Simulation summary

At the DFT (LDA) level, WMoRu3Ag3 in Amm2 shows an enthalpy of formation of 0.38 eV/atom.